DFT results

(110) cubic BiRu2Sc surface (Fm-3m, #225), film 9.1 angstroms in thickness; mBEEF (remark: doubtful: it includes the strain energy of another functional's geometry); surface energy γ: 1.6 J m-2
(001) perovskite IrCaO3 surface, film 7.9 angstroms in thickness; HISS (remark: doubtful: it includes the strain energy of another functional's geometry); surface energy γ: 1.8 J m-2